Calculations on Sc6Rh7Al16 (space group Fm-3m) with PBEsol with the coupling to phonons yield a γ of 69.28 mJ/(mol K²).